Calculated properties

HSE06 on r²SCAN+rVV10 geometries run on lanthanum-doped wurtzite Al0.75Sc0.25N (8.33% of cation sites), film orientation (0001), -1% biaxial strain, single quasi-random Al32Sc12La4N48 supercell, lowest unconstrained path located for switching 48 formula units (remark: not checked against measurements) finished: activation barrier for ferroelectric switching = 57.4 meV per formula unit
r2SCAN meta-GGA run on amorphous InGaZnO4, In atom (bonded to 5 O; 3.86 Å from the defect) at an O vacancy (charge 0; the missing O was bonded to 1 In, 1 Ga and 1 Zn; nearest metals Zn at 1.6 Å, Ga at 1.9 Å, In at 1.9 Å, Ga at 2.6 Å and Ga at 3.0 Å) (remark: such values missed their lab check, which had only other elements; a learned potential made the glass) finished: ¹¹⁵In quadrupole coupling C_Q (eQV_zz/h) = 352 MHz, η (EFG) = 0.38
ωB97M-V/SMD//B3LYP-D4 run on aqueous cleavage of the Ge-F bond of Ge(OH)3-F by H2O2 (keeping its O-O bond), 1 M etchant, 3 more waters treated explicitly, associative channel (remark: this method missed its lab check) finished: activation free energy at 25 °C (largest rise from the reactants or any earlier minimum) = 51.6 kJ/mol, log10 of the pseudo-first-order Eyring rate constant per bond in s⁻¹ at 25 °C and 1 mol/L etchant = 3.8, decimal logarithm of the second-order Eyring rate coefficient per bond in dm³ mol⁻¹ s⁻¹ at 25 °C and infinite dilution = 3.8
r²SCAN with spin–orbit coupling run on hexagonal BaGaGe [P6_3/mmc, No. 194], geometry optimized at the r²SCAN level finished: a-axis ρ₀λ figure of merit in the constant-mean-free-path approximation = 23.0 ×10⁻¹⁶ Ω m², ρλ along the c axis at constant λ = 31.1 ×10⁻¹⁶ Ω m², ρλ product (constant mean free path, from the direction-averaged conductivity) = 25.2 ×10⁻¹⁶ Ω m²
transition-state theory on rev-vdW-DF2//r²SCAN+rVV10 run on amorphous SiO2 surface with an OH density of 4.1 nm⁻², reaction O-H* + HfCp(NMe2)3 → O-Hf(C5H5)(NMe2)2* + HNMe2 (HfCp(NMe2)3 = (cyclopentadienyl)tris(dimethylamido)hafnium) at a full inhibitor layer of trimethoxy(phenyl)silane (bound by SiPh(OMe)3 + H* → SiC8H11O2* + CH4O; 2.1 per nm²), 1.45 nm² supercell, gas pressure 10 Pa (remark: not checked against measurements; an unconfirmed saddle; one patch of a glass that a learned potential made; the slab has a lower form; with estimated vibrations) finished: Arrhenius activation energy Ea with the adsorbed state as initial state, T = 250 °C = 1.32 eV, log10 of the surface reaction rate constant relative to the adsorbed state, k in s⁻¹, T = 250 °C = -4.1, common logarithm of the rate coefficient for the reverse process (per second) at 250 °C = 10.8, base-10 logarithm of the reactive sticking coefficient, 250 °C = -17.8
transition-state theory on r²SCAN+rVV10 run on hydroxylated m-ZrO2(-111) surface (4.5 bridging OH/nm²), reaction [C4H10O3P]H* + Ru(EtCp)2 → [C4H10O3P]Ru(EtCp)* + EtCpH (Ru(EtCp)2 = bis(ethylcyclopentadienyl)ruthenium) at a full inhibitor layer of butylphosphonic acid (bound by BuPO3H2 + OH* → PC4H10O3* + H2O; 4.5 per nm²), less one molecule per cell,, 1.33 nm² supercell, gas pressure 10 Pa (remark: not checked against measurements; from a constrained structure, not a true saddle; the reference layer relaxed to a lower form; with estimated vibrations) finished: Arrhenius activation energy Ea with the adsorbed state as initial state, T = 250 °C = 2.90 eV, log₁₀ of the Arrhenius prefactor for the surface reaction starting from the adsorbed state, in s⁻¹, at 250 °C = 12.5, log10 of the surface reaction rate constant relative to the adsorbed state, k in s⁻¹, T = 250 °C = -15.5, common logarithm of the rate coefficient for the reverse process (per second) at 250 °C = 2.5, base-10 logarithm of the reactive sticking coefficient, 250 °C = -25.5
r²SCAN ΔSCF on r²SCAN+rVV10 geometries run on bare monoclinic HfO2(001), C atom (in C2H3O; bonded to O and C, and to O of the surface) of reacted acetic acid (split into C2H3O (on Hf and O) and OH (on Hf)), coverage 0.95 per nm² (remark: not checked against measurements; the surface is metastable, as it has a lower form; other products may be lower) finished: initial-state contribution to the C 1s core-level shift relative to C bonded to 2 O and C in gas-phase AcOH = 1.72 eV
r²SCAN+rVV10 run on a 3-atom In cluster on Al(111), lowest form found, unreacted with the surface (remark: this method missed its lab check) finished: Eb = [n E_adatom/slab − E_cluster/slab − (n − 1) E_slab]/n = 0.17 eV, energy to remove one atom from the cluster as an isolated adatom = 0.31 eV, per-atom atomisation energy of the adsorbed cluster into gas-phase atoms, leaving the clean slab = 2.58 eV